near-interfacial V_In defect containing 2 added H atoms, a-HfO2 on a-In3GaZn2O8, 3.2 Å into the amorphous In3GaZn2O8 from interface 1; HSE06 hybrid DFT (remark: one site in one model; this method missed its lab check); A_iso(17O) of the atom with the highest spin population, q = +2 -50.0 MHz
O vacancy with 2 added Cl near the a-SiO2/a-InGaZnO4 interface (model 2), 1.2 Å into the amorphous InGaZnO4 from interface 1; HSE06 hybrid DFT (remark: one site in one model; this method missed its lab check); A_iso(17O) of the atom with the highest spin population, q = +1 -91.4 MHz
interstitial O near the interface of amorphous HfO2 on amorphous InGaZnO4, 3.9 Å into the amorphous HfO2 from interface 1, bonded to 3 Hf + 1 O at charge +2, bonded to 3 Hf at charge -2; HSE06 hybrid DFT (remark: one site in one model; this method missed its lab check); A_iso(17O) of the atom with the highest spin population, q = -1 -65.6 MHz